With r2SCAN-D4//ωB97X-D3(BJ), we obtain for the gas-phase dissociative ionization e⁻ + SiCl3(NMe2) → SiCl3 + NMe2⁺ (rearranged) + 2 e⁻ (remark: not checked against measurements) a thermochemical threshold energy at 0 K of 9.76 eV.

Calculations on the gas-phase dissociative electron attachment e⁻ + Sn(allyl)Cl3 → Sn(allyl)Cl2⁻ + Cl with CCSD(T)//ωB97X-D3(BJ) (remark: not checked against measurements) yield a thermochemical threshold energy at 0 K of 0.40 eV.

With CCSD(T)//ωB97X-D3(BJ), we obtain for the gas-phase dissociative ionization e⁻ + B(CH2Ph)Cl2 → B(CH2Ph)Cl + Cl⁺ + 2 e⁻ (remark: not checked against measurements) a thermochemical threshold energy at 0 K of 18.09 eV.

Calculations on the gas-phase ion-pair formation e⁻ + CoCp(CO)(NCMe) → Co(CO)(NCMe)⁺ + Cp⁻ + e⁻ (NCMe: acetonitrile) with ωB97M-V//ωB97X-D3(BJ) (remark: not checked against measurements; a ground state's spin is unsure) yield a thermochemical threshold energy at 0 K of 6.40 eV.

Calculations on the gas-phase dissociative ionization e⁻ + SbCl2(OiPr) → SbCl(OiPr) + Cl⁺ + 2 e⁻ with CCSD(T)//ωB97X-D3(BJ) (remark: not checked against measurements) yield a thermochemical threshold energy at 0 K of 16.47 eV.

Calculations on the AsH(NiPr$_{2}$)⁻ + H dissociation channel of electron attachment to an isolated AsH$_{2}$(NiPr$_{2}$) molecule with PBE0-D3(BJ)//ωB97X-D3(BJ) (remark: not checked against measurements) yield a thermochemical threshold energy at 0 K of 1.85 eV.

Calculations on the gas-phase dissociative electron attachment e⁻ + Hf(allyl)(NMe2)3 → Hf(NMe2)3 + allyl⁻ with PBE0-D3(BJ)//ωB97X-D3(BJ) (remark: not checked against measurements) yield a thermochemical threshold energy at 0 K of 2.46 eV.

Calculations on ion-pair production in the gas phase (e + ZrCl$_{4}$(C$_{2}$H$_{4}$) → C$_{2}$H$_{4}$⁺ + ZrCl$_{4}$⁻ + e) with CCSD(T)//ωB97X-D3(BJ) (remark: not checked against measurements) yield a thermochemical threshold energy at 0 K of 9.08 eV.

Calculations on the gas-phase dissociative electron attachment e⁻ + ReOF5 → ReF5 + O⁻ with CCSD(T)//ωB97X-D3(BJ) (remark: not checked against measurements; some of this molecule's thresholds have a large triples correction) yield a thermochemical threshold energy at 0 K of 3.67 eV.

Calculations on the gas-phase ion-pair formation e⁻ + V(O)Et3 → VEt3⁺ (rearranged) + O⁻ + e⁻ with B2GP-PLYP-D3(BJ)//ωB97X-D3(BJ) (remark: not checked against measurements; spin-contaminated) yield a thermochemical threshold energy at 0 K of 12.04 eV.

With PBE0-D3(BJ)//ωB97X-D3(BJ), we obtain for the gas-phase ion-pair formation e⁻ + IrCp(vtms) → IrCp⁻ + SiMe3(vinyl)⁺ + e⁻ (vtms: vinyltrimethylsilane) (remark: not checked against measurements) a thermochemical threshold energy at 0 K of 11.34 eV.

With PBE0-D3(BJ)//ωB97X-D3(BJ), we obtain for the gas-phase dissociative electron attachment e⁻ + SbH2(OtBu) → SbH2⁻ + OtBu (remark: not checked against measurements) a thermochemical threshold energy at 0 K of 1.29 eV.

With r2SCAN-D4//ωB97X-D3(BJ), we obtain for the gas-phase dissociative electron attachment e⁻ + Zr(SiH3)(NMe2)3 → Zr(SiH3)(NMe2)2 + NMe2⁻ (remark: not checked against measurements) a thermochemical threshold energy at 0 K of 3.38 eV.

With ωB97M-V//ωB97X-D3(BJ), we obtain for the gas-phase dissociative ionization e⁻ + SbCl2(OiPr) → SbCl(OiPr)⁺ + Cl + 2 e⁻ (remark: not checked against measurements) a thermochemical threshold energy at 0 K of 11.01 eV.

Calculations on the gas-phase dissociative ionization e⁻ + ZnMe(SiCl3) → ZnMe⁺ + SiCl3 + 2 e⁻ with CCSD(T)//ωB97X-D3(BJ) (remark: not checked against measurements) yield a thermochemical threshold energy at 0 K of 10.43 eV.

Calculations on the gas-phase DEA channel FeBr(CO)$_{3}$ + e⁻ → FeBr(CO)$_{2}$⁻ + CO with CCSD(T)//ωB97X-D3(BJ) (remark: not checked against measurements; some of this molecule's thresholds have a large triples correction; a ground state's spin is unsure) yield a thermochemical threshold energy at 0 K of -1.24 eV.

With CCSD(T)//ωB97X-D3(BJ), we obtain for the gas-phase ion-pair formation e⁻ + Si(nBu)Cl3 → Si(nBu)Cl2⁺ + Cl⁻ + e⁻ (remark: not checked against measurements) a thermochemical threshold energy at 0 K of 8.08 eV.

Calculations on the gas-phase ion-pair formation e⁻ + Ge(MeCp)2 → Ge(MeCp)⁺ + MeCp⁻ + e⁻ with r2SCAN-D4//ωB97X-D3(BJ) (remark: not checked against measurements) yield a thermochemical threshold energy at 0 K of 6.02 eV.

With r2SCAN-D4//ωB97X-D3(BJ), we obtain for the gas-phase dissociative electron attachment e⁻ + SbCl2(OiPr) → SbCl(OiPr) + Cl⁻ (remark: not checked against measurements) a thermochemical threshold energy at 0 K of 0.01 eV.

Calculations on the gas-phase dissociative electron attachment e⁻ + Co(C2Me2)(CO)2(NO) → Co(C2Me2)(CO)2 + NO⁻ (C2Me2: 2-butyne) with PBE0-D3(BJ)//ωB97X-D3(BJ) (remark: not checked against measurements) yield a thermochemical threshold energy at 0 K of 0.82 eV.

With B2GP-PLYP-D3(BJ)//ωB97X-D3(BJ), we obtain for the gas-phase dissociative ionization e⁻ + TeH(OtBu) → Te(OtBu) + H⁺ + 2 e⁻ (remark: not checked against measurements) a thermochemical threshold energy at 0 K of 16.08 eV.

With B2GP-PLYP-D3(BJ)//ωB97X-D3(BJ), we obtain for the gas-phase dissociative ionization e⁻ + Pd(OH)(hfac) → Pd(OH)⁺ + hfac + 2 e⁻ (hfac: hexafluoroacetylacetonato) (remark: not checked against measurements) a thermochemical threshold energy at 0 K of 12.37 eV.

With CCSD(T)//ωB97X-D3(BJ), we obtain for the gas-phase dissociative electron attachment e⁻ + SiCl3(NHtBu) → SiCl2(NHtBu) + Cl⁻ (remark: not checked against measurements) a thermochemical threshold energy at 0 K of 1.25 eV.

Calculations on the gas-phase dissociative ionization e⁻ + SeH(hmds) → Se(hmds)⁺ + H + 2 e⁻ (hmds: bis(trimethylsilyl)amido) with ωB97M-V//ωB97X-D3(BJ) (remark: not checked against measurements; a ground state's spin is unsure) yield a thermochemical threshold energy at 0 K of 10.22 eV.